Computed values

r2SCAN run on L1₂-ordered Pt3Ag, -1.6% uniaxial deformation along [001] (remark: without LO-TO splitting) finished: ω_max(Γ) = 201 cm^-1
PET-OMAD-S (machine-learned potential) run on tetragonal Mg4RhAg (P4/mmm) (remark: without LO-TO splitting) finished: ω_max(Γ) = 333 cm^-1
optPBE-vdW run on monoclinic Ag2BiAsO6 (C2) (remark: without LO-TO splitting) finished: ω_max(Γ) = 578 cm^-1
PBEsol run on orthorhombic TiCuAl2 (Imm2), at the lattice parameters of CoCuAl2 (remark: without LO-TO splitting) finished: ω_max(Γ) = 493 cm^-1
HSE06 run on orthorhombic Ti3Fe (Immm) (remark: without LO-TO splitting) finished: ω_max(Γ) = 305 cm^-1
PBEsol run on HgZn2CdSSe3 (Cm), +1.5% biaxial strain in the (001) plane, other dimensions held (remark: without LO-TO splitting) finished: ω_max(Γ) = 258 cm^-1
HSE12 run on cubic Li2RuIn (F-43m) (remark: without LO-TO splitting) finished: ω_max(Γ) = 391 cm^-1
PET-OMAD-S (machine-learned potential) run on Al3P2Sb (Cm) (remark: without LO-TO splitting) finished: ω_max(Γ) = 422 cm^-1
HSE06+D3 run on monoclinic In2TeSe (Cm), +1% uniaxial deformation along [010] (remark: without LO-TO splitting) finished: ω_max(Γ) = 214 cm^-1
PBEsol run on tetragonal TiRh2Li (P4/mmm) (remark: without LO-TO splitting) finished: ω_max(Γ) = 490 cm^-1
PET-OMat-S (machine-learned potential) run on orthorhombic WMoIrCo (Pmmm), +2.4% equibiaxial strain in (001), other strain components zero (remark: without LO-TO splitting) finished: ω_max(Γ) = 186 cm^-1
r2SCAN run on anti-CdI2-type Ti2O, +1% uniaxial deformation along [1-100] (remark: without LO-TO splitting) finished: ω_max(Γ) = 495 cm^-1
r2SCAN run on rhombohedral Ag3TiF7 (R3m), -2% uniaxial deformation along [11-20] (remark: without LO-TO splitting) finished: ω_max(Γ) = 549 cm^-1
r²SCAN+D4 run on rhombohedral BaSrTe2O6 (R-3) (remark: without LO-TO splitting) finished: ω_max(Γ) = 734 cm^-1
B1WC run on hexagonal PbAl2O4 (P6322) (remark: without LO-TO splitting) finished: ω_max(Γ) = 1024 cm^-1
rev-vdW-DF2 run on rhombohedral BSe (R-3m), P = 1.5 GPa (remark: without LO-TO splitting) finished: ω_max(Γ) = 1036 cm^-1